1. amorphous InGaZnO4 (cooled at 270 K/ps), Zn atom (with a share of the trapped electrons; neighbours O at 1.98, 2.12 and 2.14 Å; nearest metal Zn at 2.57 Å; 1.67 Å from the defect) at an O vacancy (charge 0; the missing O was bonded to 1 In and 2 Zn; nearest metals Zn at 1.7 Å, Zn at 1.7 Å, In at 2.5 Å, Ga at 3.6 Å and Zn at 3.6 Å): DFT (r2SCAN) (remark: not checked against measurements; a learned potential made the glass; with the core hole its sign may differ) initial-state Zn 1s binding-energy shift (relative to its element's mean in the defect-free film) 0.40 eV, initial-state Zn 1s binding-energy shift (relative to the same atom without the defect) 0.86 eV